Computed values

According to rev-vdW-DF2, the band of the antisymmetric N-C stretch of CH2 bonded to C and N (mixed with the rock of CH3 bonded to C; one mode per cell) at the reacting site before the step O-SiH2(NEt2)* + H2O → O-SiH2(OH)* + HNEt2 (earlier: SiH2(NEt2)2 binds at O-H and loses NEt2 as HNEt2) on amorphous InGaZnO4 slab bearing 6.9 OH per square nanometer of surface (cell covering 1.2 square nanometres) (remark: such values missed their lab check in r2SCAN+rVV10; one small patch, and a learned potential made the glass) has a vibrational frequency in the harmonic approximation of 1152 cm^-1.